C, sheet | GFN1-xTB (tight binding) (remark: without LO-TO splitting) | top optical phonon 1504 cm⁻¹
trigonal ordered Ga0.5Al0.5Sb (#156), -1% biaxial strain parallel to (10-10) | GGA-PBEsol (remark: without LO-TO splitting) | top optical phonon 330 cm⁻¹